DFT results

Within evGW0@PBEsol, Al3PAs2 in P3m1 (on the lattice of Al3PSb2) is found to have a calculated smallest direct gap of 1.821 eV.
AlNiCu in P4mm was studied in HSE06, where its formation energy equals -0.2 eV per atom.
Within HSE06, Cu3Au-type NiPt3 (remark: doubtful) is found to have a volume of 14 Å³ per atom.
BaLiSn in P63/mmc was studied in MACE-MPA-0 (machine-learned potential), where its volume equals 34 Å³ per atom.
Within PBEsol, Al6AsP3Sb2 in P3m1 (+0.5% axial strain in the [0001] direction) is found to have a lowest optical phonon at the zone centre (negative if imaginary) of 36.02 cm⁻¹, a mean lattice thermal conductivity at 300 K of 16.16 W/(m K), a lattice thermal conductivity across the c axis at 300 K of 21.07 W/(m K) and a mean lattice thermal conductivity at 300 K with a single isotope of each element of 16.23 W/(m K).
Within HSE06+D3, Ga2TeS in P63mc (at 1 GPa) is found to have a calculated smallest direct gap of 1.404 eV.
CaCu4P2 in R-3m (-0.5% biaxial strain parallel to (0001)) was studied in HISS, where its volume equals 15 Å³ per atom.
Within MS-PBEl, In4N2PAs in R3m is found to have a calculated band gap of 0.0 eV.